Calculated properties

At the PBEsol level, amorphous OsAl (a-OsAl) (quenched from the melt) (remark: a learned potential made the glass) shows a mass density of 12.4 g/cm3 and a volume change from the Pm-3m crystal with as many atoms (uncertain by 0.5 points or more) of 8.7 %.